How well do first-principles methods describe AlSiO3(OH) phase Egg?

### Density
| source | value | notes |
|---|---|---|
| r²SCAN | 3.7 g/cm³ | calculated |
| r2SCAN+rVV10 | 3.75 g/cm³ | calculated |
| derived from the RPA on the volume (on r2SCAN's orbitals) | 3.636 g/cm³ | calculated |
| lab | 3.84 g/cm³ | phase Egg |